Computed values

hydroxylated α-Al$_2$O$_3$(0001) (15.3 bridging OH per nm²) with adsorbed SnF$_4$ (coverage 0.73 per nm², reacted: split into SnOHF3 (with OH from the surface, on O) and F (on Al), 1 Sn-F bond opened) was studied in HSE06-D3//r2SCAN+rVV10 (remark: not checked against measurements; other products may be lower), where its reactive adsorption energy from the gas (negative if exothermic) equals -2.42 eV. Within HSE06-D3//r2SCAN+rVV10, adsorbed O on the H-saturated Ge(111) surface, one H per surface Ge atom (coverage 0.80 per nm², reacted: OH (with H from the surface, on Ge)) (remark: not checked against measurements; other products may be lower) is found to have a reactive adsorption energy from the gas (negative if exothermic) of -5.23 eV. adsorbed SO$_2$ on amorphous SiO$_2$ at an OH coverage of 4.1 groups per nm² (coverage 0.69 per nm², reacted: 1 of its O on 1 Si, its S on 1 O, inserted into a surface bond, and in the surface 1 Si-O bond opened) was studied in HSE06-D3//r2SCAN+rVV10 (remark: the same calculation in r2SCAN+rVV10 missed its lab check; one small patch, and a learned potential made the glass; the surface is metastable, as it has a lower form; other products may be lower), where its reactive adsorption energy from the gas (negative if exothermic) equals -0.91 eV. Within rev-vdW-DF2//r2SCAN+rVV10, HBr adsorbed on hydroxylated m-ZrO$_2$($\bar{1}$11), 4.5 bridging OH nm⁻² (coverage 0.75 per nm², reacted: split into Br (on Zr) and H (on O), 1 Br-H bond opened) (remark: not checked against measurements; other products may be lower) is found to have a reactive adsorption energy from the gas (negative if exothermic) of -1.71 eV. hexafluoroacetylacetone (enol) adsorbed on bare θ-TaN(0001), ending in Ta (coverage 1.12 per nm², reacted: split into C5HO2F6 (on Ta) and H (on Ta), 1 O-H bond opened) was studied in vdW-DF2 (remark: the same calculation in r2SCAN+rVV10 missed its lab check; the surface is metastable, as it has a lower form; other products may be lower), where its reactive adsorption energy from the gas (negative if exothermic) equals -5.42 eV. Within ωB97M-V//r2SCAN+rVV10, EtSH adsorbed on bare GaN(10-10) (coverage 1.01 per nm², reacted: split into C2H5S (on Ga) and H (on N), 1 S-H bond opened) (remark: not checked against measurements; other products may be lower) is found to have a reactive adsorption energy from the gas (negative if exothermic) of -2.88 eV. Within rev-vdW-DF2//r2SCAN+rVV10, MeCHO adsorbed on Si(100)-(2×1), with one H on each dimer atom (coverage 0.85 per nm², reacted: C2H5O (with H from the surface, on Si)) (remark: not checked against measurements; other products may be lower) is found to have a reactive adsorption energy from the gas (negative if exothermic) of -1.69 eV. SiMe2Cl2 adsorbed on Ir(111), with a quarter layer of O in fcc hollows (2×2) (coverage 0.98 per nm², reacted: split into SiC2H6Cl (on Ir and O) and Cl (on Ir), 1 Si-Cl bond opened) was studied in vdW-DF2 (remark: not checked against measurements; other products may be lower), where its reactive adsorption energy from the gas (negative if exothermic) equals -1.16 eV. Within rev-vdW-DF2//r2SCAN+rVV10, TiCl4 adsorbed on bare Si0.5Ge0.5(100), with buckled dimers (p(2×2)) (coverage 0.82 per nm², reacted: split into TiCl3 (on Ge and Si) and Cl (on Si), 1 Ti-Cl bond opened) (remark: the same calculation in r2SCAN+rVV10 missed its lab check; one random arrangement of the alloy; other products may be lower) is found to have a reactive adsorption energy from the gas (negative if exothermic) of -1.79 eV. Within r2SCAN+rVV10, AlHMe2 adsorbed on bare NiSi(010), in the setting Pnma, whose b is the shortest axis (coverage 0.89 per nm², reacted: split into AlCH4 (on Ni and Si) and CH3 (on Si), 1 Al-C bond opened) (remark: not checked against measurements; the thin slab distorts; counts from the monomer, though the vapour can be largely dimers; the surface is metastable, as it has a lower form; other products may be lower) is found to have a reactive adsorption energy from the gas (negative if exothermic) of -3.20 eV. Within RPBE, SiH3Cl adsorbed on bare Ru(0001) (coverage 0.99 per nm², reacted: split into SiCl (on Ru) and 3 × H (on Ru), 3 Si-H bonds opened) (remark: the same calculation in r2SCAN+rVV10 missed its lab check) is found to have a reactive adsorption energy from the gas (negative if exothermic) of -2.78 eV. Within rev-vdW-DF2, O$_3$ adsorbate on the Ti-terminated face of bare TiN(111) (coverage 1.08 per nm², reacted: split into 3 × O (on Ti), 2 O-O bonds opened) (remark: the same calculation in r2SCAN+rVV10 missed its lab check) is found to have a reactive adsorption energy from the gas (negative if exothermic) of -18.21 eV. Within HSE06-D3//r2SCAN+rVV10, SiMe3Cl adsorbed on fluorinated wurtzite ZnO(10-10), with 11.9 F per nm² (coverage 0.75 per nm², reacted: split into SiC3H9 (on F) and Cl (on Zn), 1 Si-Cl bond opened) (remark: not checked against measurements; the surface is metastable, as it has a lower form; other products may be lower) is found to have a reactive adsorption energy from the gas (negative if exothermic) of -1.49 eV. Within r2SCAN+rVV10, adsorbed CF$_2$ on clean anatase-TiO$_2$(101) (coverage 0.86 per nm², reacted: split into CF (on O and Ti) and F (on Ti), 1 C-F bond opened) (remark: not checked against measurements; other products may be lower) is found to have a reactive adsorption energy from the gas (negative if exothermic) of -2.41 eV. F$_2$ on bare beta-Ga$_2$O$_3$(010) (coverage 0.73 per nm², reacted: split into 2 × F (on Ga), 1 F-F bond opened) was studied in HSE06-D3//r2SCAN+rVV10 (remark: not checked against measurements; its spin isn't that in which it was relaxed; the program warned about an electronic state; the gap nearly closes, so it's sensitive to the cell and method; the surface is metastable, as it has a lower form), where its reactive adsorption energy from the gas (negative if exothermic) equals -4.73 eV. HF on clean IrO$_2$(110) (coverage 0.83 per nm², reacted: split into F (on Ir) and H (on O), 1 F-H bond opened) was studied in r2SCAN+rVV10 (remark: this method missed its lab check; the thin slab distorts), where its reactive adsorption energy from the gas (negative if exothermic) equals -2.40 eV. Within RPBE-D3//r2SCAN+rVV10, ZnMe2 adsorbed on fluorinated bixbyite In2O3(111), with 10.1 F per nm² (coverage 0.56 per nm², reacted: split into ZnCH3 (on F) and CH3 (on O), 1 Zn-C bond opened) (remark: not checked against measurements; electrons probably enter the slab's conduction band, so it's sensitive to the cell and method; one of several forms of this termination; other products may be lower) is found to have a reactive adsorption energy from the gas (negative if exothermic) of -1.83 eV. Sn(iPr)(NMe2)3 adsorbed on bare Cu(111) (coverage 0.67 per nm², reacted: split into SnC7H19N2 (on Cu) and C2H6N (on Cu), 1 Sn-N bond opened) was studied in vdW-DF2 (remark: the same calculation in r2SCAN+rVV10 missed its lab check; other products may be lower), where its reactive adsorption energy from the gas (negative if exothermic) equals -1.49 eV. SiH(NMe2)3 adsorbed on bare Rh(111) (coverage 1.01 per nm², reacted: split into SiC6H18N3 (on Rh) and H (on Rh), 1 Si-H bond opened) was studied in vdW-DF2 (remark: the same calculation in r2SCAN+rVV10 missed its lab check; other products may be lower), where its reactive adsorption energy from the gas (negative if exothermic) equals -1.64 eV. Within vdW-DF2, COS adsorbed on bare W(110) (coverage 0.88 per nm², reacted: split into CO (on W) and S (on W), 1 S-C bond opened) (remark: the same calculation in r2SCAN+rVV10 missed its lab check; other products may be lower) is found to have a reactive adsorption energy from the gas (negative if exothermic) of -3.77 eV. SF6 adsorbed on bare AlN(10-10) (coverage 1.08 per nm², reacted: split into SF3 (on N) and 3 × F (on Al), 3 S-F bonds opened) was studied in r2SCAN+rVV10 (remark: not checked against measurements; other products may be lower), where its reactive adsorption energy from the gas (negative if exothermic) equals -5.55 eV. Within r2SCAN+rVV10, CH4 adsorbed on bare β-Si3N4(0001) (coverage 0.67 per nm², reacted: split into CH3 (on Si) and H (on N), 1 C-H bond opened) (remark: not checked against measurements; the surface is metastable, as it has a lower form; other products may be lower) is found to have a reactive adsorption energy from the gas (negative if exothermic) of -1.89 eV. Within HSE06-D3//r2SCAN+rVV10, NF$_3$ adsorbed on the bare a-InGaZnO$_4$ surface (a = amorphous) (coverage 0.86 per nm², reacted: split into NO (with O from the surface, on O), F (on In and Zn) and 2 × F (on Ga), 3 F-N bonds opened) (remark: not checked against measurements; one small patch, and a learned potential made the glass; other products may be lower) is found to have a reactive adsorption energy from the gas (negative if exothermic) of -5.65 eV. Within ωB97M-V//r2SCAN+rVV10, Cl2 adsorbed on bare InP(110) (coverage 0.68 per nm², reacted: split into Cl (on In) and Cl (on P), 1 Cl-Cl bond opened) (remark: the same calculation in r2SCAN+rVV10 missed its lab check; other products may be lower) is found to have a reactive adsorption energy from the gas (negative if exothermic) of -3.38 eV.